Simulation summary

RPBE//rev-vdW-DF2 predicts that the reaction Mo(PF3)6(g) + 2 SiHCl3(g) + 2 H2(g) → MoSi2(s) + 6 PF3(g) + 6 HCl(g) (remark: this method missed its lab check, putting depositions too far uphill) has a free energy of reaction, ΔG_r, at 200 °C and a partial pressure of 1 bar for each gas of -1.01 eV, a free energy of reaction, ΔG_r, at 300 °C and a partial pressure of 1 bar for each gas of -2.11 eV and a free energy of reaction, ΔG_r, at 400 °C and a partial pressure of 1 bar for each gas of -3.19 eV.
optB88-vdW//rev-vdW-DF2 predicts that the reaction RuCp2(g) + CH3OH(g) → Ru(s) + 2 CpH(g) + HCHO(g) (remark: this method missed its lab check, putting depositions too far uphill) has a free energy of reaction, ΔG_r, at 200 °C and a partial pressure of 1 bar for each gas of 0.06 eV.
rev-vdW-DF2 gives the reaction 1/2 [RhCl(CO)2]2(g) + 1/2 H2(g) → Rh(s) + 2 CO(g) + HCl(g) (remark: this method missed its lab check, putting depositions too far uphill) a free energy of reaction, ΔG_r, at 200 °C and a partial pressure of 1 bar for each gas of 0.20 eV, a free energy of reaction, ΔG_r, at 300 °C and a partial pressure of 1 bar for each gas of -0.08 eV and a free energy of reaction, ΔG_r, at 400 °C and a partial pressure of 1 bar for each gas of -0.36 eV.
RPBE//rev-vdW-DF2 gives Ni(PF3)4(g) + 1/2 Si2H6(g) → NiSi(s) + 4 PF3(g) + 3/2 H2(g) (remark: this method missed its lab check, putting depositions too far uphill) a free energy of reaction, ΔG_r, at 200 °C and a partial pressure of 1 bar for each gas of -2.60 eV, a free energy of reaction, ΔG_r, at 300 °C and a partial pressure of 1 bar for each gas of -3.17 eV and a free energy of reaction, ΔG_r, at 400 °C and a partial pressure of 1 bar for each gas of -3.73 eV.